Nb4AlC3 (space group P63/mmc), Cd substituting for Nb (3-fold site), 4.17% Cd | r2SCAN meta-GGA (remark: doubtful) | mean distance between the dopant and its 3 nearest neighbours 2.635 Å
pseudolyonsite (Cu3O8V2), phosphorus substituting for oxygen (P_O) (site 2 of 4), 1 in every 16 substituted | r2SCAN meta-GGA (remark: not the ground state) | mean distance between the dopant and its 3 nearest neighbours 1.797 Å | relative change in volume per atom 4.051 %
SrZnGa (space group P63/mmc), Ni substituting for Zn, 1 in 8 | DFT (PBEsol) | mean distance between the dopant and its 3 nearest neighbours 2.432 Å | relative change in volume per atom -0.211 %
CaK2O4Sn (space group P2/m), fluorine substituting for oxygen (F_O) (next to 1 Ca and 2 Sn), 1 in every 16 substituted | r2SCAN meta-GGA (remark: doubtful: the result may have an error that comes from the set-up or the analysis) | mean distance between the dopant and its 3 nearest neighbours 2.460 Å
ordered Sn0.5Ge0.5Se, bromine substituting for selenium (Br_Se) (next to 2 Ge and 1 Sn) in a sheet, 1 in every 16 substituted | DFT (PBEsol) (remark: doubtful: the result may have an error that comes from the set-up or the analysis) | mean distance between the dopant and its 3 nearest neighbours 2.921 Å
FOP (space group P21), arsenic substituting for phosphorus (As_P), 1 in every 12 substituted | r²SCAN+D3(BJ) (remark: doubtful: two programs disagree under rVV10) | mean distance between the dopant and its 3 nearest neighbours 1.777 Å
Ga2N2TaTi3 (space group P3m1), tin substituting for titanium (Sn_Ti) (site 2 of 3), 1 in every 12 substituted | r2SCAN meta-GGA (remark: doubtful: a label or description may not fit the structure that was computed) | mean distance between the dopant and its 3 nearest neighbours 2.625 Å
chalcostibite CuS2Sb (space group Pnma), carbon substituting for sulfur (C_S) (3-fold site), C doping level: 6.25% | r2SCAN meta-GGA (remark: doubtful: the cells may differ in a second way, such as a distortion that only some of them made, so their differences needn't come from the stated change) | mean distance between the dopant and its 3 nearest neighbours 2.026 Å | relative change in volume per atom -1.784 %
PdSe6WZr, antimony substituting for selenium (Sb_Se) (site 4 of 6) in a sheet, 1 in every 18 substituted | r2SCAN meta-GGA (remark: doubtful: the result may have an error that comes from the set-up or the analysis) | mean distance between the dopant and its 3 nearest neighbours 2.733 Å
orthorhombic B2Ru, gallium substituting for boron (Ga_B), Ga doping level: 12.5% | r2SCAN meta-GGA (remark: doubtful) | mean distance between the dopant and its 3 nearest neighbours 2.114 Å
Ga7AlTe3Se5 (space group P3m1), Cl substituting for Se (site 4 of 5), 20% Cl | r²SCAN+D3(BJ) (remark: doubtful) | mean distance between the dopant and its 3 nearest neighbours 2.748 Å
MnB2 (space group P6/mmm), Br substituting for B, 1 in 16 | DFT (PBEsol) | mean distance between the dopant and its 3 nearest neighbours 2.407 Å | relative change in volume per atom 12.54 %